First-principles data

According to rSCAN, a 2D sheet of InBiSb2Te6 (remark: doubtful: it includes the strain energy of another functional's geometry) has a ΔE_mix vs. isostructural 2D BiSbTe3 and 2D InSbTe3 of 4.534 meV per atom.